Computed values

At the r2SCAN level, tetragonal NaNi4H8 in I-4m2, tetragonal shows a mass that the first step gives off as H2 of 0.38 %.